Simulation summary

When C9H16O4 (P-1) is calculated with r2SCAN+rVV10 shifted to the HSE06 gap, the static refractive index n(0) is 1.59, the electronic dielectric constant is 2.52, the refractive index at 589 nm is 1.60, the birefringence Δn at long wavelengths is 0.089, the refractive-index anisotropy at 589 nm is 0.093 and the Abbe number Vd is 66. We ran r2SCAN meta-GGA on Zn2GeF8 (C2/m) and found that its r2SCAN-calculated gap in the absence of spin-orbit effects is 4.66 eV.